hexagonal lithium borocarbide (P6_3/mmc) / r²SCAN / formation energy: -0.45 eV/atom
tetragonal scandium molybdenum nitride Sc4MoN4 (P4mm) / r²SCAN / density: 5.15 g/cm³ / energy above competing phases: 47 meV/atom / cohesive energy: 6.43 eV/atom / states at Fermi level: 0.08 per eV per atom